Computed values

compound & space group & method & average electron effective mass [mₑ] \\
\hline
Al₄GaN₃As₂ & No. 1 & AK13 & 0.38 \\